Computed values

Ir2Co2NiAl5, (110) film, about 8 Å thick ({101} on the underlying tetragonal axes), with Pt for the outermost Al by BLYP => workfunction 4.5 eV
Zr2PdSi2 in Immm, (100) surface plane, 3.8 Å film by r2SCAN+SOC => workfunction 3.7 eV
Pd5Zn in P-62m, (10-10) surface, 12.3 Å film by hybrid DFT (HSE06) => workfunction 4.6 eV
WPd2 in Immm, (100) surface plane, 5.5 Å film by r2SCAN+SOC => workfunction 4.7 eV
TaRh3 in P6_3/mmc, (0001) surface plane, 8.8 Å film by optB88-vdW => workfunction 5.1 eV
CoNiSi2 in Pmc2_1, (010) surface plane, 5.8 Å film by DFT (PBEsol) => workfunction 4.4 eV
La2CoPtGe4 in Amm2, (010) surface, 10.7 Å film by HISS => workfunction 3.8 eV
Ca5Ag4Zn in P4/mmm, (101) surface plane, 7.2 Å film by DFT (r2SCAN) => workfunction 3.2 eV
In3BiTe in P2_1/m, (010) surface plane, 9.4 Å film by DFT (PBEsol) (remark: doubtful) => workfunction 3.9 eV
Ba2Pt6GeAs in R-3m, (11-20) surface plane, 6.7 Å film by HSEsol => workfunction 4.4 eV
Ca2Pd6Sn in P-3m1, (0001) surface plane, 17.9 Å film by DFT (r2SCAN) => workfunction 4.5 eV
Pd4AuCu, (110) slab, about 12 Å thick, with Cd for the outermost Au by DFT (PBEsol) => workfunction 5.0 eV
Ir2Rh in I4/mmm, (101) surface plane, 10.5 Å film by DFT (r2SCAN) => workfunction 5.0 eV
Nb6WMo5 in Immm, (001) surface, 13.6 Å film by DFT (PBEsol) => workfunction 4.6 eV
Fe5Ni6Ge in Immm, (001) surface plane, 10.5 Å film by DFT (PBEsol) => workfunction 4.7 eV
BaYIn2 in P4/mmm, (110) surface plane, 13.8 Å film by WC => workfunction 3.1 eV